Computed values

W(110)/m-HfO2(010)/W(110) stack with 5.6 extra O atoms per nm², model's 3 W atoms bonded to ten W and two O in the electrode in a stack; PBEsol on r²SCAN geometries (remark: atoms' shifts narrowly missed their lab check; one small model of the interface); mean initial-state W 4f binding-energy shift (relative to the mean line inside the electrode) 0.32 eV; lowest initial-state W 4f binding-energy shift (relative to the mean line inside the electrode) 0.24 eV; highest initial-state W 4f binding-energy shift (relative to the mean line inside the electrode) 0.41 eV